First-principles data

r2SCAN+rVV10 gives cubic Pd(110) on cubic ThO2(111) (remark: this method failed a lab check: work of separation) a W_sep of 1.48 J/m2.

r2SCAN+rVV10 gives Pnma Ni3B(011) on C2/c Y2MoO6(010) (remark: this method failed a lab check: work of separation) a W_sep of 1.74 J/m2.

r2SCAN+rVV10 predicts that hexagonal Ta2AlC(0001) on monoclinic ZrTe3(001) has a W_sep of 2.04 J/m2, a shortest interfacial contact distance of 2.78 angstrom and a work function of Ta2AlC minus that of ZrTe3 of 0.32 eV.

r2SCAN+rVV10 gives cubic HoNiSb(100) on orthorhombic RuAs2(101) a W_sep of 2.41 J/m2, a shortest interfacial contact distance of 2.37 angstrom and an interface dipole Δ of -1.31 eV.